Calculated properties

DFT (r2SCAN) predicts that CsZr5O2N4 in P-3m1 has a magnetization M of 0.00 Bohr magnetons per atom.
DFT (r2SCAN) predicts that Li17MnN6 in Pmm2 has a density of 1.59 g/cm^3, a decomposition energy ΔEd (compound minus competing phases) of 83 meV per atom, an E_coh of 2.85 eV atom⁻¹ and an electronic density of states at the Fermi level N(EF) of 0.05 per eV per atom.